Calculated properties

Within LDA, Al2NP (P3m1) (at 6 GPa) is found to have a lattice parameter a of 3.389 angstrom, a c-axis length of 16.93 angstrom, a mass density of 2.926 g/cm³, a mean nearest-neighbor separation of 2.004 angstrom, a minimum first-shell coordination distance d_min of N of 1.852 angstrom and a longest N bond length in the first coordination shell of 2.008 angstrom.